Q: What does GGA-PBE give for YInAlN3 in No. 156?
A: The ΔEf is -0.70 eV atom⁻¹.

Q: What does DFT-LDA give for InGa6Sb7 in No. 44 (+1.5% uniaxial deformation along [010])?
A: The calculated VBM–CBM gap is 0.00 eV.

Task: estimate the r²SCAN result for NaNbSe2 in No. 194 ((0001) in-plane biaxial strain of +2.4%, no out-of-plane cell relaxation).
Answer: electron effective mass m* 0.60 m0

Q: What does WC give for Mo3RuCo2Si3 in P3m1 (remark: doubtful: it includes the strain energy of another functional's geometry)?
A: The ΔEf is -0.09 eV atom⁻¹.